Calculated properties

formula, space group, method, magnetic moment per atom [μB/atom]
FeMg2H4, Cmcm, r2SCAN, 0.00